DFT results

r2SCAN + T-matrix and Boltzmann transport predicts that Na at an interstitial site in zinc-blende silicon carbide (q = +1, defect density 1×10²⁰ cm⁻³, without phonon-carrier scattering) (remark: this method missed its lab check on dopants that give free carriers; the defect's scattering is probably a little low) has a mean phonon relaxation rate due to defect scattering at 2 THz of 0.15 ns⁻¹, a mean phonon relaxation rate due to defect scattering at 3 THz of 0.91 ns⁻¹, a mean phonon relaxation rate due to defect scattering at 4 THz of 3.5 ns⁻¹, a mean phonon relaxation rate due to defect scattering at 6 THz of 30 ns⁻¹, a mean phonon relaxation rate due to defect scattering at 8 THz of 120 ns⁻¹ and a mean phonon relaxation rate due to defect scattering at 12 THz of 210 ns⁻¹.